DFT results

## Sr2ZrNbO6 [P4/mmm, no. 123]
DFT (PBE) results
volumetric mass density: 5.414 g cm⁻³
average nearest-neighbor distance: 2.215 Å
length of lattice vector a: 4.115 Å
c: 8.248 Å
average distance from the Zr site to its 6 nearest neighbors: 2.073 Å

## MgGeP2 [I-42d]
DFT (PBEsol) results
conduction-band effective mass: 0.35 m_e

## Mg2Pb [Fm-3m, no. 225], ε = +2% along [110], all other strain components zero
DFT (PBE) results
theoretical bandgap: 0.00 eV

## NbWCr2N2 [P4/nmm], P4/nmm order with 50% unlike pairs
DFT (PBE) results
volume: 11.0 A^3/atom

## Pt4GeSi [C2/m, no. 12]
DFT (PBE) results
mean density of states in a window of roughly ±0.4 eV centred on E_F: 0.355 states/eV per atom

## MnNi4 [R-3m, no. 166]
MACE-MPA-0 (machine-learned potential) results
formation energy: 0.02 eV atom⁻¹

## calcite LuBO3, +2% (0001) biaxial strain, out-of-plane dimension fixed
r2SCAN meta-GGA results
remark: doubtful
total energy per atom referenced to zero strain: 10.13 meV atom⁻¹

## Pd3Si2 [P-6m2, no. 187]
AM05 results
volume: 15.2 A^3/atom